{"formula": "tetragonal AgLaOS(102) on tetragonal PrSF(001)", "xc": "r2SCAN+rVV10 with HSE06 band edges", "remark": "4f levels left out", "E_v(AgLaOS) - E_v(PrSF) [eV]": 0.826, "E_c(AgLaOS) - E_c(PrSF) [eV]": 1.14}
{"formula": "cubic K2PdCl6(111) on cubic Ge(111)", "xc": "r2SCAN+rVV10 with HSE06 band edges", "E_v(K2PdCl6) - E_v(Ge) [eV]": -1.30, "E_c(K2PdCl6) - E_c(Ge) [eV]": 0.168}
{"formula": "monoclinic ScAl3N4(010) [wurtzite (11-20)] on rhombohedral CaCO3(10-11)", "xc": "r2SCAN+rVV10 with HSE06 band edges", "E_v(ScAl3N4) - E_v(CaCO3) [eV]": 1.35, "E_c(ScAl3N4) - E_c(CaCO3) [eV]": -0.747}
{"formula": "P-3m1 MgO2H2(0001) on Fm-3m Ar(111)", "xc": "r2SCAN+rVV10 with HSE06 band edges", "E_v(MgO2H2) - E_v(Ar) [eV]": 5.34, "E_c(MgO2H2) - E_c(Ar) [eV]": 1.47}
{"formula": "γ-AgI(100) on orthorhombic Ba5Sb4(100)", "xc": "r2SCAN+rVV10 with HSE06 band edges", "E_v(AgI) - E_v(Ba5Sb4) [eV]": -0.674, "E_c(AgI) - E_c(Ba5Sb4) [eV]": 0.888}
{"formula": "cubic SrS(100) on rhombohedral Sb2Te3(0001)", "xc": "r2SCAN+rVV10 with HSE06 band edges", "E_v(SrS) - E_v(Sb2Te3) [eV]": -0.834, "E_c(SrS) - E_c(Sb2Te3) [eV]": 2.37}
{"formula": "Fm-3m RbF(100) on Fm-3m CaS(100), fit 2", "xc": "r2SCAN+rVV10 with HSE06 band edges", "E_v(RbF) - E_v(CaS) [eV]": -4.00, "E_c(RbF) - E_c(CaS) [eV]": 0.344}
{"formula": "hexagonal BeO(11-20) on rhombohedral RbNdS2(10-14)", "xc": "r2SCAN+rVV10 with HSE06 band edges", "remark": "4f levels left out", "E_v(BeO) - E_v(RbNdS2) [eV]": -2.41, "E_c(BeO) - E_c(RbNdS2) [eV]": 4.11}
{"formula": "tetragonal BaHfN2(001) on tetragonal BaTe3(001)", "xc": "r2SCAN+rVV10 with HSE06 band edges", "E_v(BaHfN2) - E_v(BaTe3) [eV]": 0.817, "E_c(BaHfN2) - E_c(BaTe3) [eV]": 1.58}
{"formula": "cubic NaBr(100) on monoclinic Ag2SiS3(001)", "xc": "r2SCAN+rVV10 with HSE06 band edges", "E_v(NaBr) - E_v(Ag2SiS3) [eV]": -1.19, "E_c(NaBr) - E_c(Ag2SiS3) [eV]": 1.64}
{"formula": "cubic KCl(110) on SnSe(100) [Pnma], coincidence cell 2", "xc": "r2SCAN+rVV10 with HSE06 band edges", "E_v(KCl) - E_v(SnSe) [eV]": -2.94, "E_c(KCl) - E_c(SnSe) [eV]": 2.67}
{"formula": "tetragonal ZnF2(100) on trigonal GeO2(10-11)", "xc": "r2SCAN+rVV10 with HSE06 band edges", "E_v(ZnF2) - E_v(GeO2) [eV]": -0.165, "E_c(ZnF2) - E_c(GeO2) [eV]": 0.556}
{"formula": "cubic NaF(100) on monoclinic Lu2SiO5(10-1)", "xc": "r2SCAN+rVV10 with HSE06 band edges", "E_v(NaF) - E_v(Lu2SiO5) [eV]": -2.82, "E_c(NaF) - E_c(Lu2SiO5) [eV]": -0.502}
{"formula": "Pnma SrZrO3(101) on P42/nmc HfO2(001)", "xc": "r2SCAN+rVV10 with HSE06 band edges", "E_v(SrZrO3) - E_v(HfO2) [eV]": 1.33, "E_c(SrZrO3) - E_c(HfO2) [eV]": 0.329}
{"formula": "cubic SrF2(110) on cubic PbS(110), coincidence cell 4", "xc": "r2SCAN+rVV10 with HSE06 band edges", "E_v(SrF2) - E_v(PbS) [eV]": -4.99, "E_c(SrF2) - E_c(PbS) [eV]": 3.64}
{"formula": "cubic AlP(100) on hexagonal ZnO(11-20)", "xc": "r2SCAN+rVV10 with HSE06 band edges", "E_v(AlP) - E_v(ZnO) [eV]": 1.49, "E_c(AlP) - E_c(ZnO) [eV]": 1.23}
{"formula": "cubic SrS(100) on rock-salt NiO(100)", "xc": "r2SCAN+rVV10 with HSE06 band edges", "E_v(SrS) - E_v(NiO) [eV]": 0.0620, "E_c(SrS) - E_c(NiO) [eV]": -1.15}
{"formula": "cubic KCl(100) on trigonal CaCd2Sb2(10-11)", "xc": "r2SCAN+rVV10 with HSE06 band edges", "E_v(KCl) - E_v(CaCd2Sb2) [eV]": -4.73, "E_c(KCl) - E_c(CaCd2Sb2) [eV]": 1.29}
{"formula": "cubic BaF2(110) on tetragonal HfO2(100)", "xc": "r2SCAN+rVV10 with HSE06 band edges", "E_v(BaF2) - E_v(HfO2) [eV]": -1.98, "E_c(BaF2) - E_c(HfO2) [eV]": 0.546}
{"formula": "cubic RbF(100) on tetragonal Ba2SnO4(001)", "xc": "r2SCAN+rVV10 with HSE06 band edges", "E_v(RbF) - E_v(Ba2SnO4) [eV]": -3.01, "E_c(RbF) - E_c(Ba2SnO4) [eV]": 0.308}
{"formula": "orthorhombic BaCeO3(001) on SiC(110) [F-43m]", "xc": "r2SCAN+rVV10 with HSE06 band edges", "E_v(BaCeO3) - E_v(SiC) [eV]": -1.69, "E_c(BaCeO3) - E_c(SiC) [eV]": -0.0199}
{"formula": "cubic In2O3(100) on HfO2(001) [Pbca]", "xc": "r2SCAN+rVV10 with HSE06 band edges", "E_v(In2O3) - E_v(HfO2) [eV]": 0.750, "E_c(In2O3) - E_c(HfO2) [eV]": -2.66}
{"formula": "cubic NaF(100) on cubic CsH(100)", "xc": "r2SCAN+rVV10 with HSE06 band edges", "E_v(NaF) - E_v(CsH) [eV]": -4.08, "E_c(NaF) - E_c(CsH) [eV]": 1.53}
{"formula": "cubic CaS(100) on zinc-blende BeTe(100)", "xc": "r2SCAN+rVV10 with HSE06 band edges", "E_v(CaS) - E_v(BeTe) [eV]": -2.00, "E_c(CaS) - E_c(BeTe) [eV]": -0.991}